Computed values

According to RPBE, Ni on Al's site paired with one Al vacancy in Ni5Al3 [Cmmm] (with the a axis shorter than b) (remark: the same calculation in r2SCAN missed its lab check on diffusion in compounds; a lower form of the defect may exist) has an effective energy of formation of the defect at 300 °C, stoichiometric crystal of 1.79 eV. According to DFT (r2SCAN), Lu-Si divacancy in LuSi [Cmcm] (remark: this method missed its lab check on diffusion in compounds) has an effective energy of formation of the defect at 300 °C, stoichiometric crystal of 3.46 eV. At the DFT (r2SCAN) level, a native silicon interstitial in NiSi [Pnma] (remark: not checked against measurements; its lowest form is Si on Ni's site plus Ni interstitial) shows an effective energy of formation of the defect at 300 °C, stoichiometric crystal of 2.91 eV and a binding energy (Si on Ni's site and Ni interstitial, > 0 is attractive) of 0.87 eV. At the DFT (r2SCAN) level, the Al atom adsorbed on Al–Lu-terminated L12-Al3Lu(100) (non-reconstructed surface, lowest-γ termination) (remark: not checked against measurements) shows an E_f,eff (300 °C, stoichiometric bulk reference) of 1.13 eV. At the RPBE level, a vacant silicon site in NbSi2 [P6_222] (remark: the same calculation in r2SCAN missed its lab check on diffusion in compounds) shows an effective energy of formation of the defect at 300 °C, stoichiometric crystal of 2.21 eV. According to DFT (r2SCAN), an adatom of aluminum on the Al-terminated (001) facet of Ru2Al3 in the Os2Al3 structure (non-reconstructed surface, lowest-γ termination) (remark: not checked against measurements; uses lower magnetic states in which it wasn't relaxed) has an E_f,eff (300 °C, stoichiometric bulk reference) of 2.07 eV. At the RPBE level, a vacant silicon site in IrSi [Pnma] (remark: the same calculation in r2SCAN missed its lab check on diffusion in compounds; the perfect crystal would probably distort at 0 K; the crystal distorts easily, so it may depend on the cell; may not be converged with the cell's size) shows an effective energy of formation of the defect at 300 °C, stoichiometric crystal of 1.75 eV. According to DFT (PBEsol), Nb adatom on D0_22 Al3Nb(103) (Al-terminated) (non-reconstructed surface, lowest-γ termination) (remark: not checked against measurements; its lowest form is Nb on Al's site plus Al adatom; uses lower magnetic states in which it wasn't relaxed; this ideal face wouldn't be stable in equilibrium) has an E_f,eff (300 °C, stoichiometric bulk reference) of 1.38 eV. At the DFT (r2SCAN) level, substitutional Al on the Zr sublattice paired with a single Zr vacancy in ZrAl3 [I4/mmm] (D0_23 structure) (remark: this method missed its lab check on diffusion in compounds) shows an effective energy of formation of the defect at 300 °C, stoichiometric crystal of 3.63 eV. According to DFT (r2SCAN), Re–Al vacancy pair in AlRe2 [I4/mmm] (remark: this method missed its lab check on diffusion in compounds; uses lower magnetic states in which it wasn't relaxed) has an effective energy of formation of the defect at 300 °C, stoichiometric crystal of 5.42 eV. At the DFT (r2SCAN) level, the Al adatom on the Al termination of C2/m-CuAl(110) (ideal bulk cut, most stable termination, unit cell with β = 125°) (remark: not checked against measurements; this ideal face wouldn't be stable in equilibrium) shows an E_f,eff (300 °C, stoichiometric bulk reference) of -0.09 eV. At the DFT (PBEsol) level, the Si adatom on the Ca-terminated CaSi(010) surface (CrB structure) (non-reconstructed surface, lowest-γ termination) (remark: not checked against measurements) shows an E_f,eff (300 °C, stoichiometric bulk reference) of 0.60 eV. At the DFT (r2SCAN) level, an adsorbed silicon atom on the Si-terminated surface of (111)-oriented B20 RhSi (non-reconstructed surface, lowest-γ termination) (remark: not checked against measurements; this ideal face wouldn't be stable in equilibrium) shows an E_f,eff (300 °C, stoichiometric bulk reference) of 0.93 eV. According to DFT (r2SCAN), the Si vacancy on Si-terminated I4/mmm Pt2Si(001) (ideal cut, lowest-energy termination) (remark: not checked against measurements; this ideal face wouldn't be stable in equilibrium) has an E_f,eff (300 °C, stoichiometric bulk reference) of -0.33 eV. According to RPBE, the Al adatom on the Al-terminated D0_22 Al3Ta(101) surface (non-reconstructed surface, lowest-γ termination) (remark: not checked against measurements; this ideal face wouldn't be stable in equilibrium) has an E_f,eff (300 °C, stoichiometric bulk reference) of -0.36 eV. According to RPBE, substitutional Al on the Ru sublattice paired with a single Ru vacancy in AlRu [Pm-3m] (remark: the same calculation in r2SCAN missed its lab check on diffusion in compounds; uses lower magnetic states in which it wasn't relaxed) has an effective energy of formation of the defect at 300 °C, stoichiometric crystal of 2.30 eV. At the RPBE level, the Al vacancy on Al/Lu-terminated C15 Al2Lu(110) (ideal cut, lowest-energy termination) (remark: not checked against measurements; its lowest form is Al vacancy plus Al on Lu's site plus Lu on Al's site; this ideal face wouldn't be stable in equilibrium) shows an E_f,eff (300 °C, stoichiometric bulk reference) of 0.69 eV. According to DFT (PBEsol), the Si vacancy on Si-terminated C54 TiSi2(111) (ideal cut, with a the shortest axis and c the longest) (remark: not checked against measurements; another, rearranged cut of this plane is lower) has an E_f,eff (300 °C, stoichiometric bulk reference) of 0.55 eV. At the DFT (PBEsol) level, the Ti adatom on Si/Ti-terminated FeB-type TiSi(001) (ideal cut, lowest-energy termination) (remark: not checked against measurements; its lowest form is Ti on Si's site plus Si adatom; uses lower magnetic states in which it wasn't relaxed; this ideal face wouldn't be stable in equilibrium) shows an E_f,eff (300 °C, stoichiometric bulk reference) of 1.57 eV. At the RPBE level, the Ca adatom on the Ca termination of I4/mmm-Al4Ca(001) (non-reconstructed surface, lowest-γ termination) (remark: not checked against measurements; uses lower magnetic states in which it wasn't relaxed; this ideal face wouldn't be stable in equilibrium) shows an E_f,eff (300 °C, stoichiometric bulk reference) of 2.50 eV. According to RPBE, a vacancy on the Si sublattice at the Zr-terminated (110) surface of CuAl2-type Zr2Si (non-reconstructed surface, lowest-γ termination) (remark: not checked against measurements; its lowest form is Zr vacancy plus Zr on Si's site; this ideal face wouldn't be stable in equilibrium) has an E_f,eff (300 °C, stoichiometric bulk reference) of 1.40 eV. According to DFT (r2SCAN), substitutional Pd on the Si sublattice paired with a single Si vacancy in Pd2Si [P-62m] (remark: this method missed its lab check on diffusion in compounds; the crystal distorts easily, so it may depend on the cell) has an effective energy of formation of the defect at 300 °C, stoichiometric crystal of 2.98 eV. At the RPBE level, an adatom of silicon on the Si-terminated (011) facet of PdSi in the MnP structure (non-reconstructed surface, lowest-γ termination) (remark: not checked against measurements; this ideal face wouldn't be stable in equilibrium) shows an E_f,eff (300 °C, stoichiometric bulk reference) of 0.01 eV. At the DFT (PBEsol) level, the Si adatom on the Si/Y-terminated (001) surface of CrB-type YSi (ideal truncation of the bulk crystal) (remark: not checked against measurements; this ideal face wouldn't be stable in equilibrium) shows an E_f,eff (300 °C, stoichiometric bulk reference) of -0.25 eV. According to DFT (PBEsol), the Hf-site vacancy at the Hf-terminated surface of the CuAl2-type Hf2Si(110) slab (lowest-energy surface reconstruction found within the (1×1) cell) (remark: not checked against measurements; this form of the face wouldn't be stable in equilibrium) has an E_f,eff (300 °C, stoichiometric bulk reference) of 0.69 eV. At the RPBE level, the Au adatom on Au-terminated fluorite AuAl2(100) (ideal cut, lowest-energy termination) (remark: not checked against measurements; its lowest form is Al vacancy plus Al adatom plus Au adatom; this ideal face wouldn't be stable in equilibrium) shows an E_f,eff (300 °C, stoichiometric bulk reference) of -0.02 eV. At the RPBE level, a native silicon interstitial in CaSi2 [R-3m] (remark: not checked against measurements) shows an effective energy of formation of the defect at 300 °C, stoichiometric crystal of 2.03 eV. According to DFT (PBEsol), the Al adatom on Al-terminated θ-CuAl2(110) (lowest-energy surface reconstruction found within the (1×1) cell) (remark: not checked against measurements) has an E_f,eff (300 °C, stoichiometric bulk reference) of 0.37 eV. According to DFT (PBEsol), the Zr adatom on Al/Zr-terminated L12 Zr3Al(110) (ideal cut, lowest-energy termination) (remark: not checked against measurements; its lowest form is Zr on Al's site plus Al adatom; this ideal face wouldn't be stable in equilibrium) has an E_f,eff (300 °C, stoichiometric bulk reference) of 0.26 eV. According to RPBE, the Y adatom on Al/Y-terminated D019 Al3Y(10-10) (non-reconstructed surface, lowest-γ termination) (remark: not checked against measurements) has an E_f,eff (300 °C, stoichiometric bulk reference) of 1.46 eV. According to DFT (r2SCAN), the Si vacancy on Rh-terminated Pnma Rh2Si(100) (ideal cut, lowest-energy termination) (remark: not checked against measurements) has an E_f,eff (300 °C, stoichiometric bulk reference) of 0.61 eV. According to RPBE, the Sc adatom on Al/Sc-terminated C15 Al2Sc(110) (non-reconstructed surface, lowest-γ termination) (remark: not checked against measurements; its lowest form is Sc on Al's site plus Al adatom; uses lower magnetic states in which it wasn't relaxed; this ideal face wouldn't be stable in equilibrium) has an E_f,eff (300 °C, stoichiometric bulk reference) of 0.53 eV.